At the r2SCAN+rVV10 level, the reaction BCl3 → BCl2* + Cl* (dissociative adsorption) on bare amorphous InGaZnO4 (1.16 nm² cell) (remark: one patch of a glass that a learned potential made) shows a product bond length r(B–O) for the newly formed bond of 1.32 angstrom and a product bond length r(Cl–Zn) for the newly formed bond of 2.29 angstrom.
At the DFT-LDA level, wurtzite-type ZnO ((0001) film at +2% biaxial strain, lowest unconstrained path found for polarization reversal in 48 formula units) (remark: not checked against measurements) shows a ΔE$_{sw}$ (switching barrier) of 58.6 meV per formula unit.